Simulation summary

r2SCAN+rVV10 run on orthorhombic Ge4Se9 in Pca21, orthorhombic, small hole polaron finished: trapping energy = 0.16 eV, level above valence band = 0.69 eV, distortion energy = 0.53 eV, hopping barrier = 0.16 eV
DFT-r2SCAN run on enstatite (MgSiO3), small hole polaron finished: trapping energy = 1.08 eV, level above valence band = 2.54 eV, distortion energy = 1.46 eV, hopping barrier = 0.43 eV
DFT-r2SCAN run on AgAlGe2O6 in C2/c, self-trapped hole finished: trapping energy = 0.72 eV, level above valence band = 1.64 eV, distortion energy = 0.92 eV, hopping barrier = 0.28 eV
DFT-r2SCAN run on ecandrewsite (ZnTiO3), small hole polaron finished: trapping energy = 0.26 eV, level above valence band = 0.93 eV, distortion energy = 0.67 eV, hopping barrier = 0.07 eV
r2SCAN+rVV10 run on rhombohedral NaDySe2 in R-3m, rhombohedral, self-trapped electron polaron (remark: no self-trapped carrier was found) finished: trapping energy = 0.00 eV
DFT-r2SCAN run on orthorhombic Mg2SiSe4 in Pnma, orthorhombic, self-trapped electron polaron (remark: no self-trapped carrier was found) finished: trapping energy = 0.00 eV
DFT-r2SCAN run on cubic Ru2HfSi in Fm-3m, cubic, self-trapped electron polaron (remark: no self-trapped carrier was found) finished: trapping energy = 0.00 eV
r2SCAN+rVV10 run on CaAl2Si2-type BaMg2As2, small hole polaron (remark: no self-trapped carrier was found) finished: trapping energy = 0.00 eV
r2SCAN+rVV10 run on C17H10AgF5N4O2 in P-1, self-trapped electron (remark: no self-trapped carrier was found) finished: trapping energy = 0.00 eV
DFT-r2SCAN run on orthorhombic BaCaGa4O8 in Imm2, orthorhombic, small hole polaron finished: trapping energy = 1.00 eV, level above valence band = 2.68 eV, distortion energy = 1.68 eV
DFT-r2SCAN run on tetragonal ordered Ga0.5Al0.5P in P-4m2, tetragonal, self-trapped electron polaron (remark: no self-trapped carrier was found) finished: trapping energy = 0.00 eV
r2SCAN+rVV10 run on MgHgSn2P4 in I-4, self-trapped hole (remark: no self-trapped carrier was found) finished: trapping energy = 0.00 eV
DFT-r2SCAN run on orthorhombic SrLaGa3O7 in Cmm2, orthorhombic, small hole polaron finished: trapping energy = 0.90 eV, level above valence band = 2.23 eV, distortion energy = 1.33 eV
DFT-r2SCAN run on monoclinic Ag2Al2TeS3 in C2, monoclinic, small hole polaron finished: trapping energy = 0.08 eV, level above valence band = 0.36 eV, distortion energy = 0.28 eV
DFT-r2SCAN run on monoclinic SrCuSbOSe2 in P21/m, monoclinic, small hole polaron (remark: no self-trapped carrier was found) finished: trapping energy = 0.00 eV
DFT-r2SCAN run on orthorhombic LaS2, self-trapped electron polaron (remark: no self-trapped carrier was found) finished: trapping energy = 0.00 eV
DFT-r2SCAN run on monoclinic RbLiMoO4 in Cc, monoclinic, self-trapped electron polaron finished: trapping energy = 1.07 eV, level below conduction band = 2.31 eV, distortion energy = 1.24 eV, hopping barrier = 0.42 eV
DFT-r2SCAN run on barylite-1O (BaBe2Si2O7), small hole polaron finished: trapping energy = 0.97 eV, level above valence band = 2.41 eV, distortion energy = 1.44 eV
DFT-r2SCAN run on stannite Cu2ZnSiS4, self-trapped electron polaron (remark: no self-trapped carrier was found) finished: trapping energy = 0.00 eV
r2SCAN+rVV10 run on tetragonal AuCl in I41/amd, tetragonal, self-trapped electron polaron (remark: no self-trapped carrier was found) finished: trapping energy = 0.00 eV
DFT-r2SCAN run on ferroelectric LiTaO3, small hole polaron finished: trapping energy = 0.79 eV, level above valence band = 2.25 eV, distortion energy = 1.46 eV, hopping barrier = 0.25 eV
DFT-r2SCAN run on rhombohedral MgAl2TiO6 in R3, rhombohedral, small hole polaron finished: trapping energy = 0.71 eV, level above valence band = 1.96 eV, distortion energy = 1.25 eV, hopping barrier = 0.20 eV
DFT-r2SCAN run on triclinic Mg4TiN4 in P-1, triclinic, small hole polaron finished: trapping energy = 0.30 eV, level above valence band = 0.89 eV, distortion energy = 0.59 eV
r2SCAN+rVV10 run on rhombohedral Mg2P2Se6 in R-3, rhombohedral, small hole polaron (remark: no self-trapped carrier was found) finished: trapping energy = 0.00 eV
r2SCAN+rVV10 run on Mg2CdSe3 in Cc, self-trapped hole (remark: no self-trapped carrier was found) finished: trapping energy = 0.00 eV
DFT-r2SCAN run on trigonal Ba3ZnNb2O9 in P-3m1, trigonal, self-trapped electron polaron finished: trapping energy = 0.17 eV, level below conduction band = 0.99 eV, distortion energy = 0.82 eV
DFT-r2SCAN run on tetragonal Li5TlO4 in P42/nmc, tetragonal, self-trapped electron polaron finished: trapping energy = 0.03 eV, level below conduction band = 0.96 eV, distortion energy = 0.93 eV
DFT-r2SCAN run on orthorhombic Mg2InSbN4 in Pmn21, orthorhombic, small hole polaron (remark: no self-trapped carrier was found) finished: trapping energy = 0.00 eV
r2SCAN+rVV10 run on tetragonal ordered Ga0.5Al0.5Sb in P-4m2, tetragonal, self-trapped electron polaron (remark: no self-trapped carrier was found) finished: trapping energy = 0.00 eV
DFT-r2SCAN run on BaSr2AlO4F in I4/mcm, self-trapped hole finished: trapping energy = 0.69 eV, level above valence band = 1.96 eV, distortion energy = 1.27 eV
DFT-r2SCAN run on SrGa2Si2O8 in C2/c, self-trapped electron finished: trapping energy = 0.67 eV, level below conduction band = 3.00 eV, distortion energy = 2.33 eV
DFT-r2SCAN run on Y2S3 in Pnma, self-trapped hole (remark: no self-trapped carrier was found) finished: trapping energy = 0.00 eV